DFT results

Compound, Symmetry, Method, Result
Si5C2Sn3, "Cm, monoclinic", rev-vdW-DF2, electronic DOS in a window of about ±0.4 eV centered on the Fermi energy 0.236 states/eV per atom
W2S3Te, "P3m1, trigonal", HLE17, calculated energy gap between occupied and unoccupied states 0.000 eV